Computed values

crystal; space group; system; functional; result
orthorhombic Mo7NbTa; #42; -; SevenNet-l3i5 (machine-learned potential); ΔEf -0.11 eV/atom
MnFe3Ni2; P4mm; (110) surface, 6.0 Å film; DFT-PBEsol; magnetization M 2.20 μ_B/atom
TiPt3Te8; P-3m1; Sb substituting for Pt (site 1 of 2), 1 in 12; MS0; DOS near EF (about ±0.4 eV) 0.434 states/eV per atom
rhombohedral GeNiO3(11-20) surface; #148; 9.9 Å slab; DFT-PBEsol; EA 5.80 eV